Compound	Symmetry	Case	Method	Remark	Result
BaAg3Sn	#107	(100) facet, d_slab = 5.0 Å	HSE06	doubtful: it includes the strain energy of another functional's geometry	surface energy 0.6 J/m2
vanadium(IV) oxyfluoride	#34	sulfur-for-oxygen substitution, on 1 of 8 sublattice sites	r2SCAN	-	net spin moment of the cell 8 μB; largest spin moment on one atom 1.159 μB
Ba2Ag2Cu2SeS3	#8	-	HSE06	-	volume 23 Å³/atom
Cs3ReO4	#121	barium-for-cesium substitution (site 1 of 2), on 1 of 12 sublattice sites	PBEsol	-	net spin moment of the cell 1 μB; largest spin moment on one atom 0.157 μB
HfAgGe2	#129	-	r²SCAN+rVV10	-	volume 18 Å³/atom
V14WMo	#65	neutral tungsten antisite on the vanadium site (site 2 of 6), supercell size: 32 atoms, reference: pure elements	r²SCAN+SOC	-	defect formation energy -0.1 eV
Na2GeO3	Cm	neutral Na vacancy, 36-atom cell	r2SCAN	-	mean outward shift of the defect site's first shell of neighbours 0.148 Å; largest shift of a host atom 0.222 Å
RbMoPO5Cl	#129	(100) facet, d_slab = 9.7 Å	PBEsol	-	ionization energy 4.9 eV
Li3Tl12S2F13	#1	distant dopant pair	r2SCAN	doubtful: the cells may differ in a second way, such as a distortion that only some of them made, so their differences needn't come from the stated change	interaction energy of the pair (negative for attraction) -3.159 eV
AuSbS2	P-1	neutral Sb-on-S antisite (2-fold site), 32-atom cell, from the pure elements	PBEsol	-	defect formation energy 1.4 eV
BaCa3Se4	#194	neutral calcium interstitial, 48-atom simulation cell	r2SCAN	-	largest spin moment on one atom 0.084 μB
Rh5Ni4	#139	(001) facet, d_slab = 7.3 Å	HSE06	-	calculated band gap 0.0 eV
MnRuFeAl	#160	neutral iron antisite on the manganese site, 32-atom simulation cell	PBEsol	-	mean outward shift of the defect site's first shell of neighbours -0.001 Å; largest shift of a host atom 0.007 Å
TiPt5P	#123	tellurium-for-phosphorus substitution, on 1 of 4 sublattice sites	HSE06	-	density of states within about 0.4 eV of the Fermi level 0.490 states/eV per atom
ScV2B6	#191	neutral boron interstitial, supercell size: 27 atoms, reference: pure elements	PBEsol	-	defect formation energy 3.6 eV
SrRuIrGa2	#119	neutral ruthenium antisite on the iridium site, supercell size: 25 atoms, reference: pure elements	r²SCAN+SOC	doubtful: it includes the strain energy of another functional's geometry	defect formation energy 1.1 eV
ZrIn3	#139	(100) facet, d_slab = 10.6 Å	r²SCAN+SOC	-	surface energy 1.2 J/m2
CsAuTeSe2	#15	(001) facet, d_slab = 10.9 Å	r2SCAN	-	ionization energy 5.1 eV
La2IrAu3Ga4	#115	neutral gold vacancy (5-fold site), 30-atom simulation cell	r²SCAN+rVV10	-	density of states within about 0.4 eV of the Fermi level 0.561 states/eV per atom
LiNi2Si	Fm-3m	(110) surface, 7.7 Å film	optB88-vdW	-	work function 4.0 eV
Ca2AuBi	#225	(110) facet, d_slab = 10.6 Å	vdW-DF2	doubtful: it includes the strain energy of another functional's geometry	surface energy 0.5 J/m2
CaGaBSnO6	#146	-	GW (G0W0@r²SCAN)	-	calculated band gap 5.2 eV
GaAl4P2As3	Imm2	-	PET-OMat-S (machine-learned potential)	-	lowest optical phonon at the zone centre (negative if imaginary) 68.40 cm⁻¹
VSnS2Se2	#6	-	rVV10	-	density of states within about 0.4 eV of the Fermi level 0.545 states/eV per atom; spin polarisation near the Fermi level 41.59 %; largest spin moment on one atom 0.845 μB